Calculated properties

* Rb2TlCl5 (I4mm): PET-OMAD-S (machine-learned potential) (remark: without LO-TO splitting) maximum zone-center phonon frequency (no LO-TO splitting) 281 cm^-1
* C26H10F4S4 (P21/c): PET-MAD-S 1.6+D3(BJ) (machine-learned potential) (remark: without LO-TO splitting) maximum zone-center phonon frequency (no LO-TO splitting) 3210 cm^-1
* AlK₃F₆ (#148): DFT-PBEsol (remark: without LO-TO splitting) maximum zone-center phonon frequency (no LO-TO splitting) 561 cm^-1
* ZrTi₅MoN₇ (#160): SevenNet-l3i5 (machine-learned potential) (remark: without LO-TO splitting) maximum zone-center phonon frequency (no LO-TO splitting) 582 cm^-1
* ScLuH₄F₂ (#139): SevenNet-l3i5 (machine-learned potential) (remark: without LO-TO splitting) maximum zone-center phonon frequency (no LO-TO splitting) 2107 cm^-1
* ZnPd₃Sr₂Ge₄ (#115): DFT-PBEsol (remark: without LO-TO splitting) maximum zone-center phonon frequency (no LO-TO splitting) 208 cm^-1
* PdCo₂Fe₃ (#164): MACE-MPA-0 (machine-learned potential) (remark: without LO-TO splitting) maximum zone-center phonon frequency (no LO-TO splitting) 254 cm^-1
* tetragonal TiCaO₃, uniaxially strained by +1.5% along [110], zero transverse strain: MACE-MPA-0 (machine-learned potential) (remark: without LO-TO splitting) maximum zone-center phonon frequency (no LO-TO splitting) 803 cm^-1
* Sr4IrAg3 (R-3m): DFT-PBEsol (remark: without LO-TO splitting) maximum zone-center phonon frequency (no LO-TO splitting) 137 cm^-1
* Lu2IrCo (P4/mmm): PET-OMat-S (machine-learned potential) (remark: without LO-TO splitting) maximum zone-center phonon frequency (no LO-TO splitting) 162 cm^-1
* Pt₄Co₃Fe₈Mn (#99): PET-OMat-S (machine-learned potential) (remark: without LO-TO splitting) maximum zone-center phonon frequency (no LO-TO splitting) 256 cm^-1
* HfNbInC (P-3m1): DFT-HSE06 (remark: without LO-TO splitting) maximum zone-center phonon frequency (no LO-TO splitting) 636 cm^-1
* C₆H₁₁F₆N₂P (#14), P = 2 GPa: HSE06+D3(BJ) (remark: without LO-TO splitting) maximum zone-center phonon frequency (no LO-TO splitting) 3359 cm^-1
* HfSn3SSe7 (P3m1): SevenNet-l3i5+D3(BJ) (machine-learned potential) (remark: without LO-TO splitting) maximum zone-center phonon frequency (no LO-TO splitting) 295 cm^-1
* Zn₆Pb₂Se₄Te₃S (#42): PET-OMat-S (machine-learned potential) (remark: without LO-TO splitting) maximum zone-center phonon frequency (no LO-TO splitting) 290 cm^-1
* ZnCu₂CrN (#123): DFT-r2SCAN (remark: doubtful; without LO-TO splitting) maximum zone-center phonon frequency (no LO-TO splitting) 568 cm^-1
* In₅Au₃Ag₃Co (#156): PET-OMat-S (machine-learned potential) (remark: without LO-TO splitting) maximum zone-center phonon frequency (no LO-TO splitting) 193 cm^-1
* CoRbO₆Br (#149): MACE-MPA-0 (machine-learned potential) (remark: without LO-TO splitting) maximum zone-center phonon frequency (no LO-TO splitting) 581 cm^-1
* PbGe₃O₈ (#12): MACE-MPA-0 (machine-learned potential) (remark: without LO-TO splitting) maximum zone-center phonon frequency (no LO-TO splitting) 705 cm^-1
* AgKRbP (#11): SevenNet-l3i5 (machine-learned potential) (remark: without LO-TO splitting) maximum zone-center phonon frequency (no LO-TO splitting) 284 cm^-1
* K2LiBi (Cmcm): optPBE-vdW (remark: without LO-TO splitting) maximum zone-center phonon frequency (no LO-TO splitting) 418 cm^-1
* TiMoPbC (P63mc): DFT-PBEsol (remark: without LO-TO splitting) maximum zone-center phonon frequency (no LO-TO splitting) 671 cm^-1
* BiSr₅PO₂ (#8): MACE-MPA-0 (machine-learned potential) (remark: without LO-TO splitting) maximum zone-center phonon frequency (no LO-TO splitting) 320 cm^-1
* Cu₂Ta₃ (#139): MACE-MPA-0 (machine-learned potential) (remark: without LO-TO splitting) maximum zone-center phonon frequency (no LO-TO splitting) 170 cm^-1